{"compound": "single W adatom on Al(111) with 0.25 ML Mn substituted into the top layer", "method": "PBEsol", "remark": "the same calculation in r2SCAN+rVV10 missed its lab check on metal adatoms; the added element's arrangement is assumed; one such structure, met by chance", "adsorption energy of the atom from vacuum, after it has incorporated into or reconstructed the surface [eV]": -9.135}